DFT results

formula, space group, system, theory, ionization energy [eV]
calcium magnesium tungstate, P2_1/c, "(0 0 1) face, Ca2O2 termination above 2 O, from the bulk band edges", HSE06, 6.07
dipotassium tritelluride, Pnma, "(1 0 0) face, Te termination above K2Te, from the bulk band edges", r2SCAN+rVV10, 4.90
ScGa3N4, Cm, "(11-1) surface, ending in ScGaN2 over Ga2N2, from the bulk band edges", HSE06, 4.67
CrSiF6, P-1, "(1 0 -1) face, F termination above F and F, from the bulk band edges", HSE06, 6.68
CaMoO3, P21/c, "(010) surface, ending in 2 O over O, from the bulk band edges", r2SCAN+U, 4.06
monoclinic yttrium oxytungstate, -, "(0 0 1) face, a half-occupied layer of Y termination above 2 O, from the bulk band edges", r2SCAN, 6.38
Ni5Ba6O15, R32, "(11-20) face, 2 Ba termination above BaO2, from the bulk band edges", HSE06, 3.82
YZr4O9, P1, "(001) surface, ending in O over Zr and O, from the bulk band edges", r2SCAN, 2.62